DFT results

Q: What does DFT (PBEsol) give for the (010) surface of intermetallic TiTaPtAl3 in Amm2 (thickness t = 11.6 Å)?
A: The work function φ is 4.28 eV.

Q: What does rMS-RPBEl give for a neutral Ca interstitial in Ca2Rh3NiGa4 in P-4m2 (30-atom cell, from the pure elements) (remark: doubtful: it includes the strain energy of another functional's geometry)?
A: The E_form is 3.74 eV.